Relaxed structures from a DFT study of the reaction H(g) + Cl* → HCl(g) (abstraction by a radical) at a surface Si atom on otherwise H-covered 4H-SiC(0001)

They can include metastable forms and reference structures, such as a clean host or a free molecule. Learned potentials proposed many of the starting structures, and made any amorphous part.

A slab (C48ClH24Si48, net moment 1 μB), relaxed in r2SCAN+rVV10 with the first 36 atoms held:
121
Lattice="10.6518 0 0 -5.3259 9.2247 0 0 0 27.5" pbc="T T F"
H 1.775 0 6
H 7.101 0 6
H -0.888 1.538 6
H 4.438 1.538 6
H 1.775 3.075 6
H 7.101 3.075 6
H -0.888 4.612 6
H 4.438 4.612 6
H -3.551 6.15 6
H 1.775 6.15 6
H -0.888 7.687 6
H 4.438 7.687 6
C 1.775 0 7.08
C 7.101 0 7.08
C -0.888 1.538 7.08
C 4.438 1.538 7.08
C 1.775 3.075 7.08
C 7.101 3.075 7.08
C -0.888 4.612 7.08
C 4.438 4.612 7.08
C -3.551 6.15 7.08
C 1.775 6.15 7.08
C -0.888 7.687 7.08
C 4.438 7.687 7.08
Si 3.551 0 7.707
Si 8.877 0 7.707
Si 0.888 1.538 7.707
Si 6.213 1.538 7.707
Si -1.775 3.075 7.707
Si 3.551 3.075 7.707
Si 0.888 4.612 7.707
Si 6.213 4.612 7.707
Si -1.775 6.15 7.707
Si 3.551 6.15 7.707
Si -4.438 7.687 7.707
Si 0.888 7.687 7.707
C 3.55 0.001 9.589
C 8.877 0 9.589
C 0.888 1.538 9.589
C 6.213 1.538 9.589
C -1.775 3.075 9.589
C 3.55 3.075 9.589
C 0.888 4.612 9.589
C 6.213 4.612 9.589
C -1.775 6.15 9.589
C 3.55 6.149 9.588
C -4.438 7.687 9.589
C 0.888 7.687 9.589
Si 0 0.001 10.223
Si 5.326 0 10.222
Si 2.663 1.538 10.224
Si 7.989 1.538 10.222
Si 0 3.075 10.224
Si 5.325 3.075 10.223
Si -2.663 4.612 10.222
Si 2.663 4.612 10.224
Si 0 6.149 10.223
Si 5.326 6.15 10.222
Si -2.663 7.687 10.222
Si 2.663 7.687 10.222
C 0 0.001 12.113
C 5.325 0 12.111
C 2.663 1.538 12.116
C 7.989 1.538 12.111
C 0.001 3.075 12.116
C 5.325 3.075 12.113
C -2.663 4.612 12.111
C 2.662 4.612 12.115
C 0 6.149 12.113
C 5.325 6.15 12.111
C -2.663 7.688 12.111
C 2.663 7.687 12.111
Si 3.551 0 12.742
Si 8.876 0 12.738
Si 0.887 1.537 12.743
Si 6.214 1.537 12.738
Si -1.776 3.075 12.741
Si 3.551 3.075 12.743
Si 0.887 4.613 12.743
Si 6.214 4.613 12.739
Si -1.776 6.15 12.738
Si 3.551 6.15 12.741
Si -4.439 7.687 12.738
Si 0.888 7.688 12.739
C 3.551 0 14.626
C 8.876 -0.001 14.62
C 0.889 1.539 14.637
C 6.215 1.538 14.619
C -1.776 3.075 14.626
C 3.549 3.075 14.637
C 0.889 4.611 14.637
C 6.215 4.612 14.62
C -1.776 6.151 14.62
C 3.551 6.15 14.626
C -4.439 7.687 14.62
C 0.887 7.688 14.62
Si 7.101 0 15.24
Si 4.444 1.532 15.249
Si 9.756 1.535 15.249
Si 1.775 3.075 15.224
Si 7.1 3.075 15.242
Si -0.895 4.615 15.249
Si 4.444 4.618 15.25
Si -3.551 6.15 15.24
Si 1.777 6.158 15.249
Si -0.887 7.686 15.242
Si 4.439 7.689 15.242
Si -3.549 9.217 15.25
H 7.102 0 16.73
H 4.472 1.522 16.736
H 9.733 1.516 16.737
H 7.096 3.075 16.732
H -0.919 4.634 16.737
H 4.472 4.629 16.737
H -3.552 6.15 16.73
H 1.773 6.188 16.736
H -0.885 7.683 16.733
H 4.441 7.692 16.733
H -3.554 9.187 16.737
Cl 1.776 3.075 17.298
H 1.742 3.102 21.321

A slab (C48ClH24Si48, net moment 1 μB), relaxed in r2SCAN+rVV10 with the first 36 atoms held:
121
Lattice="10.6518 0 0 -5.3259 9.2247 0 0 0 27.5" pbc="T T F"
H 1.775 0 6
H 7.101 0 6
H -0.888 1.538 6
H 4.438 1.538 6
H 1.775 3.075 6
H 7.101 3.075 6
H -0.888 4.612 6
H 4.438 4.612 6
H -3.551 6.15 6
H 1.775 6.15 6
H -0.888 7.687 6
H 4.438 7.687 6
C 1.775 0 7.08
C 7.101 0 7.08
C -0.888 1.538 7.08
C 4.438 1.538 7.08
C 1.775 3.075 7.08
C 7.101 3.075 7.08
C -0.888 4.612 7.08
C 4.438 4.612 7.08
C -3.551 6.15 7.08
C 1.775 6.15 7.08
C -0.888 7.687 7.08
C 4.438 7.687 7.08
Si 3.551 0 7.707
Si 8.877 0 7.707
Si 0.888 1.538 7.707
Si 6.213 1.538 7.707
Si -1.775 3.075 7.707
Si 3.551 3.075 7.707
Si 0.888 4.612 7.707
Si 6.213 4.612 7.707
Si -1.775 6.15 7.707
Si 3.551 6.15 7.707
Si -4.438 7.687 7.707
Si 0.888 7.687 7.707
C 3.55 0 9.589
C 8.877 0 9.589
C 0.888 1.538 9.589
C 6.213 1.538 9.589
C -1.775 3.075 9.589
C 3.55 3.075 9.589
C 0.888 4.612 9.589
C 6.213 4.612 9.588
C -1.775 6.15 9.589
C 3.55 6.149 9.588
C -4.438 7.687 9.588
C 0.887 7.687 9.588
Si 0 0.001 10.223
Si 5.326 0 10.222
Si 2.663 1.538 10.224
Si 7.989 1.538 10.222
Si 0 3.075 10.224
Si 5.325 3.075 10.223
Si -2.663 4.612 10.222
Si 2.663 4.612 10.224
Si 0 6.149 10.223
Si 5.325 6.15 10.222
Si -2.663 7.687 10.222
Si 2.663 7.687 10.222
C 0 0.001 12.113
C 5.325 0 12.111
C 2.663 1.538 12.115
C 7.989 1.538 12.111
C 0.001 3.075 12.116
C 5.325 3.075 12.113
C -2.663 4.612 12.111
C 2.663 4.612 12.115
C 0.001 6.149 12.113
C 5.325 6.149 12.111
C -2.663 7.688 12.111
C 2.663 7.686 12.111
Si 3.551 0 12.741
Si 8.876 0 12.739
Si 0.887 1.537 12.743
Si 6.214 1.537 12.739
Si -1.776 3.075 12.742
Si 3.551 3.075 12.743
Si 0.887 4.613 12.743
Si 6.214 4.612 12.739
Si 3.551 6.15 12.742
Si -1.776 6.15 12.739
Si -4.438 7.686 12.738
Si 0.888 7.688 12.739
C 3.551 -0.001 14.625
C 0.889 1.538 14.637
C 6.214 1.537 14.62
C -1.776 3.075 14.627
C 3.549 3.075 14.637
C 0.889 4.61 14.637
C 6.215 4.612 14.62
C -1.775 6.151 14.62
C 3.551 6.15 14.626
C 0.887 7.688 14.62
C 6.213 7.686 14.619
C 3.55 9.224 14.62
Si 7.101 0 15.24
Si 4.444 1.532 15.249
Si 9.756 1.535 15.25
Si 1.775 3.074 15.223
Si 7.1 3.075 15.242
Si 4.444 4.618 15.25
Si -3.551 6.15 15.24
Si 1.777 6.157 15.25
Si -0.887 7.686 15.242
Si 4.439 7.688 15.242
Si -3.549 9.216 15.249
Si -0.895 4.614 15.25
H 7.101 0 16.731
H 4.47 1.521 16.736
H 9.734 1.516 16.737
H 7.095 3.074 16.733
H -0.917 4.633 16.737
H 4.471 4.628 16.737
H -3.551 6.15 16.731
H 1.772 6.185 16.737
H -0.886 7.685 16.732
H 4.442 7.692 16.733
H -3.552 9.185 16.736
Cl 1.776 3.073 17.298
H 0.905 4.281 19.985
